DFT results

Task: estimate the LAK on r2SCAN geometries result for an O atom (bonded to 4 In; 3.04 Å from the defect) at interstitial H (charge -1; as H on metal; nearest metals In at 2.0 Å, In at 2.0 Å, Zn at 2.6 Å, Zn at 3.0 Å and Ga at 3.2 Å) in amorphous In-Ga-Zn oxide (In:Ga:Zn = 5:1:3) (remark: such values missed their lab check; a learned potential made the glass; usually not the lowest form at this charge).
Answer: ¹⁷O quadrupolar coupling constant C_Q -2.26 MHz

Q: What does RPBE on rescaled r2SCAN geometries give for a C_i center in molybdenum mononitride (space group Pnma) (energetically most favorable site, C supplied by CH4 precursor, H2 given off) (remark: not checked against measurements; the defect's cell may have distorted, which slightly raises its energy)?
A: The solution energy E_sol excluding zero-point energy is 4.51 eV and the solution energy including r2SCAN zero-point energy is 3.97 eV.

Q: What does transition-state theory on r2SCAN+rVV10 give for the reaction B-O + H2 → B-H + H-O of one molecule with one B-O bond in borosilicate glass (BSG) with 4 B atoms per 15 Si atoms (Si30B8O72 cell) (attack at the B of one BO3 unit, 1.38 Å bond picked for low final-state energy, leaving O shared by 2 B with a bridging angle of 130°) (remark: not checked against measurements; the glass is a bond-switching model; may be several orders of magnitude too high; no tunnelling or back reaction)?
A: The log10 of the first-order rate constant in s⁻¹ at 25 °C for a molecule adjacent to the bond is -25.0 and the log₁₀ k_eff (effective rate per bond in s⁻¹, equilibrium with 1 bar gas, 25 °C) is -26.4.

Task: estimate the PW6B95-D3(BJ)//ωB97X-D3(BJ) result for the gas-phase protolysis Ti(N(CH3)2)3Cp + HCOOH → Ti(N(CH3)2)3(HCOO) + CpH (remark: the same calculation in ωB97M-V missed its lab check on transition metals' reaction enthalpies).
Answer: heat of reaction ΔH at 298 K -16.8 kJ/mol

Task: estimate the r²SCAN result for a Ga atom (bonded to 5 O at 1.88 to 2.07 Å) in amorphous In-Ga oxide (In:Ga = 1:1) (defect-free, quenched sample 8) (remark: such values missed their lab check; a learned potential made the glass).
Answer: ⁷¹Ga quadrupole coupling constant (C_Q) -21.3 MHz and electric field gradient asymmetry parameter 0.57

Q: What does r²SCAN give for the SnS-type SnGeSeTe monolayer with an upper Ge–Te sublayer and a lower Sn–Se sublayer (geometry optimization started from a polar phase) (remark: not checked against measurements)?
A: The unit-cell length along the armchair direction is 4.595 angstrom, the zigzag lattice parameter a_zz is 4.173 angstrom, the vertical centre-to-centre distance between the highest and lowest atoms is 2.86 angstrom, the metal off-centring along the armchair axis is 0.427 angstrom, the 2D polarisation P_∥ parallel to the layer is 378 pC/m and the electrostatic potential jump across the slab, top minus bottom vacuum is -0.339 V.

Task: estimate the r²SCAN result for an O atom (bonded to 4 Zn at 1.91 to 2.00 Å) in amorphous gallium-zinc oxide (1:2 Ga:Zn) (sample 3, generated by quenching, no defect introduced) (remark: such values missed their lab check; a learned potential made the glass).
Answer: ¹⁷O quadrupolar coupling constant C_Q 1.53 MHz and electric field gradient asymmetry parameter 0.36

Task: estimate the PW6B95-D3(BJ)//ωB97X-D3(BJ) result for the abstraction reaction Si(OCH3)4 + CH3 → Si(OCH2)(OCH3)3 + CH4 in the gas phase.
Answer: heat of reaction ΔH at 298 K -38.9 kJ/mol

Task: estimate the RPBE//rev-vdW-DF2 result for the elementary step SiH3N(CH3)2* → SiH2N(CH3)2* + H* on CoSi(100) (Co/Si termination) precovered with 1.9 cyclopentadienyl (Cp) per nm² (slab cell with a surface area of 1.56 nm²) (remark: it may split as it lands).
Answer: activation barrier relative to the adsorbed reactant 0.05 eV

Task: estimate the HSE06-D3(BJ)//r2SCAN+rVV10 result for the etch step (*O)3Si(OSi(CH3)3) + HCl(g) → (*O)3SiCl + Si(CH3)3(OH)(g) (HCl replacing OSi(CH3)3) on amorphous SiO2 with 2.1 OSiMe3 and 2.1 OH per nm² (at the Si that starts bonded to O at 1.59, O at 1.61, O at 1.65 and O at 1.65 Å, whose 1.59 Å bond breaks, 1.45 nm² cell) (remark: one patch of a glass that a learned potential made; one site of one small amorphous model; the saddle covers only a later part of the step).
Answer: calculated thin-slab band gap including surface states at the transition state 6.64 eV

Q: What does r2SCAN ΔSCF on HSE06 geometries give for a Ga atom (bonded to 4 N at 1.93 to 1.96 Å; 2.4 Å from the defect's centre; 3.5 Å into the GaN from the interface at the Ga face (0001) of GaN) at interstitial H (charge +1; 5.0 Å into the GaN from the interface at the Ga face (0001) of GaN) in a stack of pseudomorphic Al0.25Ga0.75N layer on a GaN(0001) substrate (remark: atoms' shifts narrowly missed their lab check; one small model of the interface; the alloy is an ordered stand-in)?
A: The ΔE_B(Ga 2p) with respect to the mean E_B inside the GaN without the defect is 0.42 eV.

Task: estimate the HSE06 result for a P_O center in zinc oxide (spin state with total moment 0 μB for defect charge +3 and 1 μB for defect charge +2, metastable form of the defect at charge +3) (remark: the same atoms are lower as another defect; a lower electronic state was found; it has rearranged away from the named sites; one charge is never the lowest (negative U); from an extrapolated curve; such values missed their lab check).
Answer: E(q = +2, R_eq of q = +3) − E(q = +2, R_eq of q = +2) 1.72 eV